DFT results

tetragonal K<sub>2</sub>NaCdF<sub>6</sub> (I4/m), neutral interstitial hydrogen (H<sub>i</sub>), 30-atom supercell by OFR2 (remark: doubtful: the average over energy may be far from the value at the Fermi level itself, and can even change the other way) => average DOS within approximately ±0.4 eV of the Fermi level 0.435 states/eV per atom
BaAsF (C2/m), (010) surface, 4.5 Å film by vdW-DF3-opt1 => work function φ 2.95 eV
tetragonal Hf<sub>2</sub>NbTe<sub>2</sub> (I4/mmm), 2D slab, 3 monolayers by r2SCAN+D3(BJ) (remark: doubtful) => average DOS within approximately ±0.2 eV of the Fermi level 0.498 states/eV per atom
Ga2Al5P5As2 (Cm), Cd substituting for Ga (next to 3 As and 1 P), 16.7% Cd by GGA-PBEsol => calculated maximum gap around the Fermi energy 0.941 eV, calculated gap between the highest occupied and lowest unoccupied levels 0.000 eV
tetragonal Zr<sub>5</sub>RhZn<sub>4</sub> (P4/mmm) by PET-OMat-S (machine-learned potential) => lowest zone-centre optic mode frequency (negative when imaginary) 43.56 cm⁻¹
rhombohedral TiSnPtS<sub>6</sub> (R3), 2D slab, 3 monolayers by rVV10 => effective mass of electrons 1.04 m_0
trigonal MgZn<sub>5</sub>Te<sub>6</sub> (P3m1), arsenic substitutional on tellurium (As<sub>Te</sub>) (site 5 of 6), site fraction 1/18 by mTASK => calculated gap between the highest occupied and lowest unoccupied levels 0.000 eV
monoclinic Mg<sub>2</sub>Zn<sub>3</sub>S<sub>4</sub>Se (Cm), (010) facet, 5.9 Å slab by GGA-PBEsol => CBM depth below vacuum 3.37 eV
Cr3C2 (Cmcm), Co substituting for Cr (site 1 of 2), 1 in 18 by r²SCAN => unit cell dimension a 2.804 Å, lattice parameter b 9.152 Å, lattice parameter c 6.847 Å, ⟨d⟩ from the doped site to its 4 NNs 1.916 Å, change in average atomic volume -0.332 %
hexagonal BaTiBi<sub>3</sub> (P6<sub>3</sub>/mmc) by HSE06 => calculated E<sub>gap</sub> 0.00 eV
cubic La<sub>3</sub>CSb (Pm-3m) by r²SCAN => mean atomic volume 27.9 Å3/atom
inverse Heusler Fe<sub>2</sub>CoGe by GGA-PBEsol => average DOS within approximately ±0.4 eV of the Fermi level 0.632 states/eV per atom, spin polarization near the Fermi level -0.96 %, largest on-site spin moment 2.666 μB
monoclinic Ta<sub>5</sub>Cu (C2/m) by GGA-PBEsol => average DOS within approximately ±0.2 eV of the Fermi level 0.808 states/eV per atom, Hill-averaged shear modulus G<sub>H</sub> 64.52 GPa, polycrystalline Young's modulus (Hill) 175.0 GPa, ν<sub>H</sub> 0.356, longitudinal wave velocity of the polycrystalline aggregate 4.250 km/s, isotropic aggregate V<sub>S</sub> 2.010 km/s
Sn2Te3 (C2/m) by rev-vdW-DF2 => mean atomic volume 31.7 Å3/atom
orthorhombic BaPbVO<sub>4</sub> (Cmcm) by GGA-PBEsol => mean atomic volume 13.9 Å3/atom
Ni5Ga4Al (P4/mmm), (110) surface, 6.1 Å film by HSE06 => work function φ 4.80 eV
hexagonal GdNiAl (P-62m), (10-10) facet, 17.7 Å slab by HISS (remark: doubtful: it includes the strain energy of another functional's geometry) => surface formation energy 1.48 J m⁻²
monoclinic SrIr<sub>5</sub>Zn<sub>7</sub> (C2), aluminum substitutional on zinc (Al<sub>Zn</sub>) (next to 4 Ir and 6 Zn), site fraction 1/14 by HSE06 => substitutional energy -0.83 eV
stannite CZGeS, chromium substitutional on copper (Cr<sub>Cu</sub>), site fraction 1/10 by HSE06 (remark: doubtful) => calculated maximum gap around the Fermi energy 0.924 eV; vs experiment: undoped Cu2ZnGeS4 (stannite, I-42m): band gap 2.25 eV (300 K, direct)
tetragonal MgY<sub>2</sub> (P4/mmm) by r²SCAN => average DOS within approximately ±0.4 eV of the Fermi level 1.226 states/eV per atom
rhombohedral CdZn<sub>2</sub>S<sub>3</sub> (R3m), (11-20) facet, 3.9 Å slab by r²SCAN => surface formation energy 0.37 J m⁻²
monoclinic Fe<sub>2</sub>Pt<sub>4</sub>Ni<sub>3</sub> (C2/m) by GGA-PBEsol => lowest zone-centre optic mode frequency (negative when imaginary) 86.13 cm⁻¹
rhombohedral MgZn<sub>4</sub>S<sub>3</sub>Te<sub>2</sub> (R3m) by SCAN => effective mass of electrons 0.17 m_0
Fe4Pd5 (I4/mmm), (100) surface, 8.0 Å film by GGA-PBEsol => surface formation energy 2.06 J m⁻²
orthorhombic ZrTi<sub>2</sub>WN<sub>2</sub> (Amm2), (010) facet, 10.4 Å slab by r²SCAN => work function φ 3.53 eV
tetragonal Li<sub>2</sub>ZnHfS<sub>4</sub> (P-42m) by GGA-PBEsol => elastic stiffness constant C<sub>44</sub> 16.46 GPa, ω<sub>max</sub>(Γ) of the simulation cell 373.6 cm⁻¹, ν<sub>H</sub> 0.353, longitudinal wave velocity of the polycrystalline aggregate 4.053 km/s, isotropic aggregate V<sub>S</sub> 1.929 km/s, Debye temperature from elastic constants 234.4 K
Zr3NbCu2 (P4/mmm), neutral Cu vacancy, 24-atom cell, from the pure elements by SOGGA11 (remark: doubtful: it includes the strain energy of another functional's geometry) => E<sub>form</sub> 0.98 eV
tetragonal Rb<sub>2</sub>PBr<sub>5</sub> (I4mm), (100) facet, 15.4 Å slab by WC => calculated minimum direct band gap 2.544 eV
PdPt5AlIn (Immm) by SevenNet-0 (machine-learned potential) => mean atomic volume 15.9 Å3/atom
WMo14Al (P4/mmm), neutral O interstitial, 32-atom cell by vdW-DF-C09 => average DOS within approximately ±0.4 eV of the Fermi level 0.590 states/eV per atom
trigonal InSnVBr<sub>6</sub> (P312) by LDA => largest on-site spin moment 2.417 μB
NbMoN (P3m1), (11-20) surface, 4.6 Å film by WC => average DOS within approximately ±0.2 eV of the Fermi level 1.095 states/eV per atom